Simulation summary

Calculations on Hf on N-terminated diamond(001) with r2SCAN yield a specific interface energy γi of 0.62 J/m².
Calculations on a Ca5Ag3/Si(110) stack with r2SCAN yield a specific interface energy γi of 0.19 J/m².
Calculations on a Eu/AlN(10-10) stack with r2SCAN yield a specific interface energy γi of 1.30 J/m².
Calculations on HfGe2 on InGaP2(001) with r2SCAN yield a specific interface energy γi of -0.07 J/m².
Calculations on an YPt3/InAlP2(001) stack with r2SCAN yield a specific interface energy γi of 0.07 J/m².
With r2SCAN, we obtain for an AgZn/InGaP2(001) stack a specific interface energy γi of 0.52 J/m².
With r2SCAN, we obtain for V3Pd on ZnO(000-1) a specific interface energy γi of -1.16 J/m².
With r2SCAN, we obtain for TiGe2 on InP(001) a specific interface energy γi of 0.81 J/m².
With r2SCAN, we obtain for a Zr2Pd/SiGe(001) stack a specific interface energy γi of -0.82 J/m².
With r2SCAN, we obtain for HfH2 on AlGaN2(0001) a specific interface energy γi of 1.06 J/m².
Calculations on PtCoO2 on Ga2AsP(001) with r2SCAN yield a specific interface energy γi of -1.71 J/m².
With r2SCAN, we obtain for a V2B3/diamond(110) stack a specific interface energy γi of 4.29 J/m².